Calculated properties

At the r2SCAN+rVV10 level, Cs₂NaSbSe₄ [Fddd, no. 70] shows a volume of 37.7 Å³/atom. At the r2SCAN+U level, CaMoO₃(SeO₃) [P3, no. 143] shows a volume of 13.7 Å³/atom.